{"formula": "Pnma SrGd2O4 (100) covered by P63/mmc MoSe2 (0001)", "xc": "r²SCAN+rVV10", "interface separation energy [J m-2]": 0.396, "shortest distance across the interface [Å]": 3.20, "interface dipole [eV]": 0.628}
{"formula": "R3m BaTiO3 (11-20) covered by P4/nmm PrOCl (001)", "xc": "r²SCAN+rVV10", "interface separation energy [J m-2]": 1.05, "shortest distance across the interface [Å]": 2.41, "interface dipole [eV]": 0.848}
{"formula": "R-3m KHoS2 (0001) covered by P63/mmc BN (0001)", "xc": "r²SCAN+rVV10", "interface separation energy [J m-2]": 0.178, "shortest distance across the interface [Å]": 3.27, "interface dipole [eV]": 0.167}
{"formula": "P-3m1 Sb2Te (0001) covered by Pnnm NiSb2 (010)", "xc": "r²SCAN+rVV10", "interface separation energy [J m-2]": 0.512, "shortest distance across the interface [Å]": 3.06, "junction contact potential [eV]": 0.586}
{"formula": "I4/mmm Ba2SnO4 (001) covered by Fm-3m MgS (100)", "xc": "r²SCAN+rVV10", "interface separation energy [J m-2]": 0.508, "shortest distance across the interface [Å]": 1.97, "interface dipole [eV]": 1.67}
{"formula": "Cmcm Ta3N5 (001) covered by I41/amd TiO2 (101), coincidence cell 2", "xc": "r²SCAN+rVV10", "interface separation energy [J m-2]": 1.47, "shortest distance across the interface [Å]": 1.90, "interface dipole [eV]": 1.04}
{"formula": "Ru (0001) coating on TiO2 (110) (brookite structure)", "xc": "r²SCAN+rVV10", "remark": "this method failed a lab check: a work of adhesion's change between two substrates", "work of interfacial separation per unit area [J m-2]": 1.46, "metal–substrate work of adhesion Wa (not exceeding 2σ_metal) [J m-2]": 1.46, "wetting angle [deg]": 123}
{"formula": "Pna21 ZnCl2 (010) covered by Pbcn CaB2O4 (101)", "xc": "r²SCAN+rVV10", "interface separation energy [J m-2]": 0.660, "shortest distance across the interface [Å]": 1.97, "interface dipole [eV]": -1.15}
{"formula": "P-31m CaSb2O6 (10-11) covered by P4/mbm Nb3Si2 (110)", "xc": "r²SCAN+rVV10", "remark": "this method failed a lab check: work of separation", "interface separation energy [J m-2]": 3.46}
{"formula": "Cmc21 BaMgF4 (010) covered by Fm-3m Cu (110)", "xc": "r²SCAN+rVV10", "remark": "this method failed a lab check: work of separation", "interface separation energy [J m-2]": 0.487}
{"formula": "Pca21 ZrO2(110) on Ia-3 Sc2O3(110)", "xc": "r²SCAN+rVV10", "interface separation energy [J m-2]": 3.24, "shortest distance across the interface [Å]": 1.93, "interface dipole [eV]": 1.25}
{"formula": "P42/mnm ZnF2(101) on P-3m1 Mg3Sb2(10-11)", "xc": "r²SCAN+rVV10", "interface separation energy [J m-2]": 0.966, "shortest distance across the interface [Å]": 1.96, "interface dipole [eV]": 1.20}
{"formula": "P4/mmm MnPt(110) on Ibam Ba2ZnBi2(011)", "xc": "r²SCAN+rVV10", "remark": "this method failed a lab check: work of separation", "interface separation energy [J m-2]": 1.79}
{"formula": "P4/mmm TaRu(101) on Cmcm TiSi2(021)", "xc": "r²SCAN+rVV10", "interface separation energy [J m-2]": 3.77, "shortest distance across the interface [Å]": 2.37, "junction contact potential [eV]": -0.296}
{"formula": "P42/mnm SnO2 (110) covered by I-42d ZnSnSb2 (101), coincidence cell 2", "xc": "r²SCAN+rVV10", "interface separation energy [J m-2]": 1.03, "shortest distance across the interface [Å]": 1.92, "interface dipole [eV]": -1.49}
{"formula": "I4122 CdAs2 (110) covered by Cmcm BaPd (010)", "xc": "r²SCAN+rVV10", "remark": "this method failed a lab check: work of separation", "interface separation energy [J m-2]": 1.44}